N substituting for O near the interface of Al2O3 on Al0.25Ga0.75N(0001), 2.9 Å into the amorphous Al2O3 from interface 2, the N face, (000-1), of Al0.25Ga0.75N against Al2O3, at a site bonded to 3 Al; HSE06 hybrid DFT (remark: one site in one model; not converged with the cell's size; its depth differs with its charge; this method missed its lab check; includes rebonding); configuration-coordinate difference ΔQ between the +2 and 0 charge states: 11.6 amu^½ Å
corundum (Al2O3), carbon substituting for aluminum, net spin 1 μB at charge -2 and 2 μB at charge -3; DD-r2SCAN (remark: one charge is never the lowest (negative U); the spin is unsure); configuration-coordinate difference ΔQ between the q = -2 and q = -3 equilibrium geometries: 2.21 amu^½ Å; maximum ionic displacement between the -2 and -3 charge states: 0.36 Å
ZrHfO4 in Pc, monoclinic, carbon substituting for oxygen, on the O site with 2 Hf + 2 Zr neighbours at a mean 2.19 Å, net spin 0 μB at charge +4 and 1 μB at charge +3, in a metastable form at charge +4; HISS (remark: it has rearranged away from the named sites); configuration-coordinate difference ΔQ between the q = +4 and q = +3 equilibrium geometries: 3.15 amu^½ Å; maximum ionic displacement between the +4 and +3 charge states: 0.21 Å
monoclinic HfO2 in P21/c, Mg on Hf's site next to interstitial H, net spin 1 μB at charge -2 and 0 μB at charge -3, in a metastable form at charge -2; HISS (remark: one charge is never the lowest (negative U); the pair isn't bound at some charges); configuration-coordinate difference ΔQ between the q = -2 and q = -3 equilibrium geometries: 4.87 amu^½ Å; maximum ionic displacement between the -2 and -3 charge states: 0.98 Å
diamond cubic Si in Fd-3m, Ge on Si's site next to Te on Si's site, net spin 1 μB at charge +1 and 0 μB at charge 0; HISS (remark: depends on the cell's size); configuration-coordinate difference ΔQ between the q = +1 and q = 0 equilibrium geometries: 0.38 amu^½ Å; maximum ionic displacement between the +1 and 0 charge states: 0.03 Å
zinc-blende InP in F-43m, interstitial P, net spin 0 μB at charge +1 and 1 μB at charge 0; HSE06 hybrid DFT; configuration-coordinate difference ΔQ between the q = +1 and q = 0 equilibrium geometries: 15.53 amu^½ Å; maximum ionic displacement between the +1 and 0 charge states: 1.27 Å
4H-SiC in P6_3mc, hexagonal, pair made of the silicon vacancy and a carbon-on-silicon antisite, on the hexagonal site of Si and the hexagonal site of Si, net spin 1 μB at charge +1 and 0 μB at charge 0; HISS (remark: the same atoms are lower as another defect; may be a broken-symmetry spin state; the spin is unsure); configuration-coordinate difference ΔQ between the q = +1 and q = 0 equilibrium geometries: 1.77 amu^½ Å; maximum ionic displacement between the +1 and 0 charge states: 0.31 Å
InGaZnO4 in P2/m, vacancy of In next to interstitial H, with its cations ordered, on the In site with 6 O neighbours at a mean 2.19 Å, net spin 1 μB at charge +1 and 0 μB at charge 0; r2SCAN meta-GGA (remark: one charge is never the lowest (negative U); the spin is unsure); configuration-coordinate difference ΔQ between the q = +1 and q = 0 equilibrium geometries: 3.51 amu^½ Å; maximum ionic displacement between the +1 and 0 charge states: 0.34 Å
beta-Si3N4 in P6_3/m, hexagonal, pair made of a hydrogen interstitial and magnesium substituting for silicon, net spin 1 μB at charge 0 and 0 μB at charge -1, in a metastable form at charge 0; HISS; configuration-coordinate difference ΔQ between the q = 0 and q = -1 equilibrium geometries: 1.14 amu^½ Å; maximum ionic displacement between the 0 and -1 charge states: 0.11 Å
baddeleyite (ZrO2), carbon substituting for oxygen, on the O site with 3 Zr neighbours at a mean 2.09 Å, net spin 1 μB at charge +1 and 0 μB at charge 0, in a metastable form at charge 0; HISS (remark: one charge is never the lowest (negative U)); configuration-coordinate difference ΔQ between the q = +1 and q = 0 equilibrium geometries: 1.87 amu^½ Å; maximum ionic displacement between the +1 and 0 charge states: 0.12 Å
O vacancy near the Al2O3/In-terminated InAs(001) interface, 3.2 Å into the amorphous Al2O3 from interface 2, the lower cation-terminated (001) face of InAs against Al2O3, at a site bonded to 3 Al; HSE06 hybrid DFT (remark: one site in one model; one charge is only metastable; a nearby site is lower; a lower state of another sort isn't counted; this method missed its lab check; includes rebonding); configuration-coordinate difference ΔQ between the +1 and 0 charge states: 15.3 amu^½ Å
ZnO, arsenic substituting for oxygen, net spin 1 μB at charge +4 and 0 μB at charge +3; HSE06 hybrid DFT (remark: it has rearranged away from the named sites; one charge is never the lowest (negative U); the same atoms are lower as another defect; an unsure charge correction); configuration-coordinate difference ΔQ between the q = +4 and q = +3 equilibrium geometries: 3.55 amu^½ Å; maximum ionic displacement between the +4 and +3 charge states: 0.23 Å
BN in F-43m, cubic, chromium substituting for boron, net spin 2 μB at charge +1 and 3 μB at charge 0; DD-r2SCAN; configuration-coordinate difference ΔQ between the q = +1 and q = 0 equilibrium geometries: 1.10 amu^½ Å; maximum ionic displacement between the +1 and 0 charge states: 0.12 Å
Si dangling bond back-bonded to two O and one Ge near the SiO2/Ge(001) interface, 1.1 Å into the amorphous SiO2 from interface 2; HSE06 hybrid DFT (remark: one site in one model; one charge is only metastable; this method missed its lab check; includes rebonding); configuration-coordinate difference ΔQ between the +1 and -1 charge states: 14.8 amu^½ Å
zinc-blende GaAs in F-43m, interstitial Ru, net spin 0 μB at charge +2 and 1 μB at charge +1; HISS; configuration-coordinate difference ΔQ between the q = +2 and q = +1 equilibrium geometries: 2.88 amu^½ Å; maximum ionic displacement between the +2 and +1 charge states: 0.14 Å
rutile SnO2 in P42/mnm, Si on Sn's site, net spin 1 μB at charge +1 and 0 μB at charge 0; r2SCAN meta-GGA (remark: one charge would lose its carrier to a band); configuration-coordinate difference ΔQ between the q = +1 and q = 0 equilibrium geometries: 0.75 amu^½ Å; maximum ionic displacement between the +1 and 0 charge states: 0.02 Å
CaF2 in Fm-3m, cubic, yttrium substituting for calcium, net spin 1 μB at charge 0 and 0 μB at charge -1, in a metastable form at charge -1; r2SCAN meta-GGA (remark: one charge is never the lowest (negative U); one charge would lose its carrier to a band); configuration-coordinate difference ΔQ between the q = 0 and q = -1 equilibrium geometries: 2.22 amu^½ Å; maximum ionic displacement between the 0 and -1 charge states: 0.11 Å
interstitial oxygen near the interface between amorphous HfO2 and the underlying amorphous InGa3Zn2O8, 6.3 Å into the amorphous InGa3Zn2O8 from interface 1, bonded to 1 Ga + 1 O at charge +1, bonded to 1 Ga + 1 In + 2 Zn at charge -2; HSE06 hybrid DFT (remark: one site in one model; one charge is only metastable; the glass itself may hold the carrier; includes a wider rearrangement of the stack; the defect moves or rebonds away from this site; not converged with the cell's size; its depth differs with its charge; this method missed its lab check; includes rebonding); configuration-coordinate difference ΔQ between the 0 and -1 charge states: 24.8 amu^½ Å
GaN, pair made of zinc substituting for gallium and lithium substituting for gallium, net spin 2 μB at charge +1 and 1 μB at charge 0; r2SCAN meta-GGA (remark: the spin is unsure); configuration-coordinate difference ΔQ between the q = +1 and q = 0 equilibrium geometries: 1.92 amu^½ Å; maximum ionic displacement between the +1 and 0 charge states: 0.11 Å
interstitial O atom close to the interface of amorphous HfO2 with single-layer MoS2, 0.1 Å into the monolayer MoS2 from interface 1, bonded to 1 S at charge 0, bonded to 1 H + 1 Hf at charge -2; HSE06+D3(BJ) (remark: one site in one model; a metastable level; the defect moves or rebonds away from this site; this method missed its lab check; includes rebonding); configuration-coordinate difference ΔQ between the -1 and -2 charge states: 8.5 amu^½ Å
C in Fd-3m, Sn on C's site next to interstitial H, net spin 0 μB at charge +1 and 1 μB at charge 0; r2SCAN meta-GGA (remark: the pair isn't bound at some charges); configuration-coordinate difference ΔQ between the q = +1 and q = 0 equilibrium geometries: 2.18 amu^½ Å; maximum ionic displacement between the +1 and 0 charge states: 0.81 Å
rutile GeO2, mercury substituting for germanium, net spin 1 μB at charge -1 and 0 μB at charge -2; HISS; configuration-coordinate difference ΔQ between the q = -1 and q = -2 equilibrium geometries: 1.21 amu^½ Å; maximum ionic displacement between the -1 and -2 charge states: 0.11 Å
alpha-quartz SiO2, pair made of a hydrogen interstitial and zirconium substituting for silicon, net spin 0 μB at charge +1 and 1 μB at charge 0; HSE06 hybrid DFT (remark: one charge is never the lowest (negative U)); configuration-coordinate difference ΔQ between the q = +1 and q = 0 equilibrium geometries: 3.95 amu^½ Å; maximum ionic displacement between the +1 and 0 charge states: 0.35 Å
rhombohedral AlLaO3, nitrogen substituting for oxygen, net spin 2 μB at charge +1 and 1 μB at charge 0; HISS (remark: one charge is never the lowest (negative U); the spin is unsure); configuration-coordinate difference ΔQ between the q = +1 and q = 0 equilibrium geometries: 2.65 amu^½ Å; maximum ionic displacement between the +1 and 0 charge states: 0.13 Å
an In vacancy near the interface of pseudomorphic In0.5Ga0.5As on InP(001), 0.8 Å into the InP from interface 1, at a site bonded to 2 As + 2 P; HSE06 hybrid DFT (remark: one site in one model; one charge is only metastable; the defect moves or rebonds away from this site; not converged with the cell's size; this method missed its lab check; includes rebonding); configuration-coordinate difference ΔQ between the +3 and +1 charge states: 29.9 amu^½ Å
GaP, platinum substituting for gallium, net spin 1 μB at charge -2 and 0 μB at charge -3; DD-r2SCAN; configuration-coordinate difference ΔQ between the q = -2 and q = -3 equilibrium geometries: 2.38 amu^½ Å; maximum ionic displacement between the -2 and -3 charge states: 0.10 Å
interstitial oxygen near the interface between amorphous Al2O3 and the underlying amorphous InGa3Zn2O8, 1.9 Å into the amorphous InGa3Zn2O8 from interface 1, bonded to 2 Ga + 1 Zn at charge +1, bonded to 1 Ga + 1 In + 1 Zn at charge -2; HSE06 hybrid DFT (remark: one site in one model; a metastable level; the glass itself may hold the carrier; the defect moves or rebonds away from this site; its depth differs with its charge; this method missed its lab check; includes rebonding); configuration-coordinate difference ΔQ between the 0 and -1 charge states: 19.7 amu^½ Å
O interstitial near the SiO2/4H-SiC(1-100) interface, 0.1 Å into the amorphous SiO2 from interface 2, bonded to 1 C + 2 Si at charge +2, bonded to 2 Si at charge -2; HSE06 hybrid DFT (remark: one site in one model; its rebonding leaves an atom further out short of a bond; its depth differs with its charge; this method missed its lab check; includes rebonding); configuration-coordinate difference ΔQ between the 0 and -2 charge states: 24.4 amu^½ Å
bixbyite In2O3 in Ia-3, cubic, pair made of the oxygen vacancy and tin substituting for indium, on the In site with 6 O neighbours at a mean 2.19 Å, net spin 0 μB at charge +3 and 1 μB at charge +2; r2SCAN meta-GGA (remark: one charge is never the lowest (negative U); the pair isn't bound at some charges); configuration-coordinate difference ΔQ between the q = +3 and q = +2 equilibrium geometries: 1.85 amu^½ Å; maximum ionic displacement between the +3 and +2 charge states: 0.12 Å
AlN, pair made of a hydrogen interstitial and scandium substituting for aluminum, net spin 0 μB at charge +1 and 1 μB at charge 0, in a metastable form at charge 0; DD-r2SCAN (remark: one charge is never the lowest (negative U)); configuration-coordinate difference ΔQ between the q = +1 and q = 0 equilibrium geometries: 1.75 amu^½ Å; maximum ionic displacement between the +1 and 0 charge states: 0.18 Å
O interstitial near the m-HfO2(001)/a-SiO2 interface, 5.1 Å into the monoclinic HfO2 from interface 2, bonded to 3 Hf + 1 O at charge +2, bonded to 3 Hf at charge -2; HSE06 hybrid DFT (remark: one site in one model; the defect moves or rebonds away from this site; not converged with the cell's size; this method missed its lab check; includes rebonding); configuration-coordinate difference ΔQ between the +2 and 0 charge states: 18.3 amu^½ Å
interstitial oxygen close to the interface of o-Hf0.5Zr0.5O2(100) with amorphous SiO2, 1.3 Å into the amorphous SiO2 from interface 1, bonded to 1 O + 1 Si at charge 0, bonded to 1 Hf + 1 Si at charge -2; HSE06 hybrid DFT (remark: one site in one model; this method missed its lab check; includes rebonding); configuration-coordinate difference ΔQ between the 0 and -2 charge states: 15.7 amu^½ Å